Be6Ga8AlSi6B3N24 in P1, No. 1; HSE06; volume: 8.9 Å³/atom
ordered GeSe0.75S0.25 in R3m, No. 160; r2SCAN+rVV10; volume: 22.4 Å³/atom
NiBe3Zn2 intermetallic in R-3m, No. 166; r2SCAN; net spin moment: 0.00 μB per atom
Hf2Pb2C (hafnium lead carbide) in R-3m, No. 166, (0001) surface plane; vdW-DF-cx; WF: 4.81 eV
Y2HfTa2Ge4 (yttrium hafnium tantalum germanide) in P21/c, No. 14; r2SCAN; volume: 19.2 Å³/atom
SrMg4Te5 (strontium magnesium telluride) in P213, No. 198; r2SCAN+rVV10; shear modulus: 13 GPa; elastic modulus (E): 34 GPa
KCuPtS3 (potassium copper platinum sulfide) in Cmcm, No. 63, (023) surface plane; r2SCAN (remark: perhaps lowered by a distortion); surface energy σ: 0.41 J/m^2
CaLaBiHfO6 in R3, No. 146; r2SCAN; volumetric mass density: 7.40 g/cm³; energy relative to the most stable decomposition products: 79 meV/atom; cohesive energy: 6.19 eV atom⁻¹
L21 Pd2MnSb; r2SCAN; volumetric mass density: 9.66 g/cm³; energy relative to the most stable decomposition products: 40 meV/atom; cohesive energy: 3.93 eV atom⁻¹; electronic DOS g(EF): 0.33 per eV per atom
MgGaAlSnN4 in P-421c; r2SCAN; E_f: -0.74 eV atom⁻¹
Mo2TcSi (molybdenum technetium silicide) in P42/n, No. 86; PBEsol; shear modulus: 106 GPa; elastic modulus (E): 281 GPa
Hf6Be2PbSi4Te2 in Cmmm, No. 65; r2SCAN+rVV10; bulk elastic modulus: 96 GPa
Ta2Ru3Te (tantalum ruthenium telluride) in I4/mmm, No. 139; r2SCAN; net spin moment: 0.00 μB per atom
Ca3Mg3Te2O12 in P1; r2SCAN+rVV10; E_f: -2.53 eV atom⁻¹
NiNbF8 in P-1; r2SCAN+rVV10 (remark: the magnetic order is undecided); net spin moment: 0.10 μB per atom
HfGe2O6 in P-31m, No. 162; G0W0 from r2SCAN (with r2SCAN's spin-orbit coupling added); calculated spin-orbit-corrected G0W0 minimum direct gap: 6.71 eV; calculated Eg,dir − Eg (G0W0+SOC): 0.26 eV